First-principles data

Within r2SCAN, a (110) thin film of cadmium oxide (around 9 angstroms thick, outermost cadmium swapped out for magnesium) is found to have an ionization potential of 5.61 eV.
Within rev-vdW-DF2, a two-dimensional structure of boron oxide [R3̄c, No. 167] (layer count 3) is found to have an ionization potential of 7.33 eV.
The (110) surface of 3C-SiC [F-43m] (4.6 Å film, hydrogen-capped) was studied in PBE, where its ionization potential equals 5.25 eV.
A two-dimensional structure of Hg₂GeO₄ [Fddd, No. 70] (1L) was studied in PBE+D3(BJ), where its ionization potential equals 6.84 eV.